bare (100) face of TiN, reaction BuCN → C5H8N* + H* (by C-H scission, with the H going to the surface's N; BuCN = pentanenitrile), 1.16 nm² cell, gas at 10 Pa by transition-state theory on r²SCAN+rVV10 (remark: this method missed its lab check on sticking probabilities; with estimated vibrations) => lg(A/s⁻¹) for the forward reaction of the adsorbed reactant, T = 250 °C 12.6, log10 of the forward rate constant from the adsorbed state (s⁻¹) at 250 °C 3.1
pristine Ru(0001), reaction [C5H9O2]* + HfCl4 → Cl* + [C5H9O2]HfCl3* at a full inhibitor layer of pivalic acid (bound by tBuCOOH → C5H9O2* + ½ H2; 3.8 per nm²), 1.57 nm² cell, gas at 10 Pa by transition-state theory on r²SCAN+rVV10 (remark: not checked against measurements; from a constrained structure, not a true saddle; the top may be a constrained point on the way into the layer; with estimated vibrations) => lg(A/s⁻¹) for the forward reaction of the adsorbed reactant, T = 250 °C 12.6, log10 of the forward rate constant from the adsorbed state (s⁻¹) at 250 °C 2.5